Simulation summary

MgScTi2N [P4/mmm] by PET-MAD-S 1.6 (machine-learned potential) -> minimum optical phonon frequency ω_min at the Γ point (imaginary modes negative) 213.5 1/cm
NaAsS2 [C2/c] by PBEsol -> minimum optical phonon frequency ω_min at the Γ point (imaginary modes negative) 62.70 1/cm
SOF2 [Pca21] by rVV10 -> minimum optical phonon frequency ω_min at the Γ point (imaginary modes negative) 24.92 1/cm
YIn3GaN5 [R3m], in the ScIn3GaN5 lattice by PET-OMAD-S (machine-learned potential) -> minimum optical phonon frequency ω_min at the Γ point (imaginary modes negative) 34.68 1/cm